Q: What does r2SCAN meta-GGA give for anticotunnite lithium sulphide (-0.5% equibiaxial strain in (100))?
A: The low-frequency dielectric constant is 13.8.

Q: What does r2SCAN meta-GGA give for AgSc2AsSe2 (space group I-4m2) (+3% uniaxial strain along [100], other dimensions held)?
A: The low-frequency dielectric constant is 10.2.

Q: What does r2SCAN meta-GGA give for Ba2H6Zn (space group P-3m1, no. 164) (+1.2% equibiaxial strain in (0001))?
A: The low-frequency dielectric constant is 16.2.

Task: estimate the GGA-PBEsol result for Mg4N6NbTa (space group Cm, no. 8) (at 2.5 GPa).
Answer: low-frequency dielectric constant 35.9

Task: estimate the r2SCAN meta-GGA result for calcium metaniobate (CaNb2O6) (space group C2/m, no. 12) ((001) in-plane biaxial strain of +1%, no out-of-plane cell relaxation).
Answer: low-frequency dielectric constant 16.0
In the lab, unstrained CaNb2O6 (Pbcn) shows a static permittivity of 22.8 (298 K, component 11, at 5-500 kHz).

Q: What does r2SCAN meta-GGA give for Cd2Sn3O8 (space group C2/m) (at 3 GPa)?
A: The low-frequency dielectric constant is 9.7.

Q: What does r2SCAN meta-GGA give for Mg5S4Se (space group R3m, no. 160)?
A: The low-frequency dielectric constant is 6.4.

Task: estimate the r2SCAN+D3(BJ) result for LaO2SeY (space group I4mm, no. 107).
Answer: low-frequency dielectric constant 25.0

Q: What does GGA-PBEsol give for Be2SSe3Zn2 (space group Cm, no. 8)?
A: The low-frequency dielectric constant is 9.0.

Q: What does GGA-PBEsol give for Sr3CaN2Br2 (space group Pm)?
A: The low-frequency dielectric constant is 15.2.

Q: What does GGA-PBEsol give for AuBS2 (space group P21) (remark: doubtful)?
A: The low-frequency dielectric constant is 14.1.

Q: What does r2SCAN meta-GGA give for moganite (silicon dioxide) (space group C2/c, no. 15) (+1.5% equibiaxial strain in (100))?
A: The low-frequency dielectric constant is 4.3.
In experiments on unstrained SiO2 (amorphous), the static permittivity is 3.9 (298 K).